Q: What does GW (G0W0 from PBE) give for NaNCO (R3m, no. 160)?
A: The calculated smallest valence-to-conduction band gap at the same k-point is 7.903 eV.

Task: estimate the r2SCAN+D3(BJ) result for Ga2AlB2N5 (Cm, no. 8).
Answer: calculated smallest valence-to-conduction band gap at the same k-point 3.098 eV

Task: estimate the GGA-PBEsol result for bismuth oxyselenide (I4/mmm, no. 139) (shear strain of +1.2% between the [100] and [001] directions).
Answer: calculated smallest valence-to-conduction band gap at the same k-point 1.436 eV

Task: estimate the optB88-vdW result for BaHOBr (P6_3mc, no. 186).
Answer: calculated smallest valence-to-conduction band gap at the same k-point 4.561 eV

Task: estimate the r2SCAN+rVV10 result for CaGe3S4 (Pm, no. 6) (+2.4% equibiaxial strain in (010), other strain components zero) (remark: doubtful: this method may have relaxed the cell to another structure than the given one).
Answer: calculated smallest valence-to-conduction band gap at the same k-point 0.920 eV

Q: What does rev-vdW-DF2 give for Cd3Zn2Se2Te3 (Imm2, no. 44) (+2% isotropic strain within the (010) plane)?
A: The calculated smallest valence-to-conduction band gap at the same k-point is 0.289 eV.

Task: estimate the r2SCAN0 result for ordered AlAs0.75Sb0.25 (P-4m2, no. 115).
Answer: calculated smallest valence-to-conduction band gap at the same k-point 2.495 eV

Q: What does HSE06 give for CdZn2S3 (Cc)?
A: The calculated smallest valence-to-conduction band gap at the same k-point is 2.775 eV.

Q: What does rSCAN give for LuAlCO (R-3m, no. 166) (in the ScAlCO lattice)?
A: The calculated smallest valence-to-conduction band gap at the same k-point is 1.496 eV.

Task: estimate the HSE06 result for Cd2HgSTe2 (P3m1, no. 156).
Answer: calculated smallest valence-to-conduction band gap at the same k-point 0.433 eV

Task: estimate the GW (G0W0 from HSE06) result for AgCuSc2Se4 (I-42m, no. 121).
Answer: calculated smallest valence-to-conduction band gap at the same k-point 2.604 eV

Q: What does DD-RSH-CAM give for CsClF6 (R-3m, no. 166)?
A: The calculated smallest valence-to-conduction band gap at the same k-point is 7.125 eV.

Task: estimate the HSE06 result for Cs2HfBr5I (I4mm) (+1% uniaxial strain along [110]).
Answer: calculated smallest valence-to-conduction band gap at the same k-point 3.820 eV

As measured, MgSe (zincblende, F-43m) has a band gap of 4.0 eV.
Q: What does DD-r2SCANH give for wurtzite magnesium selenide?
A: The calculated smallest valence-to-conduction band gap at the same k-point is 4.512 eV.

Task: estimate the HSE06 result for Au3NbTe4 (P-43m, no. 215) (-1% isotropic strain within the (110) plane).
Answer: calculated smallest valence-to-conduction band gap at the same k-point 1.703 eV

Task: estimate the DD-r2SCANH result for Pb4CdS3Se2 (I4mm, no. 107) (in the Pb4MgS3Se2 lattice).
Answer: calculated smallest valence-to-conduction band gap at the same k-point 1.131 eV

Task: estimate the HSE06 result for MgCdZnMoO6 (R3, no. 146).
Answer: calculated smallest valence-to-conduction band gap at the same k-point 3.548 eV and hole effective mass (harmonic mean over directions) 2.074 mₑ

Q: What does HSE06 give for Cs4BiAsSb4 (Fmm2, no. 42)?
A: The calculated smallest valence-to-conduction band gap at the same k-point is 0.770 eV and the hole effective mass (harmonic mean over directions) is 0.478 mₑ.

Q: What does HSE06 give for Sr2ThLi2Se5 (C2/m) (on the lattice of Sr2ThLi2S5)?
A: The calculated smallest valence-to-conduction band gap at the same k-point is 2.040 eV.

Task: estimate the GGA-PBEsol result for Al2SiS (I-42d, no. 122) (-1% axial strain in the [100] direction).
Answer: calculated smallest valence-to-conduction band gap at the same k-point 1.405 eV

Task: estimate the HSE06 result for HgYOSe (C2, no. 5).
Answer: calculated smallest valence-to-conduction band gap at the same k-point 2.531 eV

Q: What does HSE06 give for Mn2SnSe4 (Cmmm, no. 65)?
A: The calculated smallest valence-to-conduction band gap at the same k-point is 1.323 eV and the maximum atom-resolved spin moment is 4.581 Bohr magnetons.

Q: What does r²SCAN give for SrCaPBr (R3m, no. 160)?
A: The calculated smallest valence-to-conduction band gap at the same k-point is 2.080 eV.

In the lab, ZnTiO3 (R-3) shows a band gap of 3.1 eV.
Task: estimate the r2SCAN+rVV10 result for zinc metatitanate (Cmc2_1, no. 36).
Answer: calculated smallest valence-to-conduction band gap at the same k-point 2.846 eV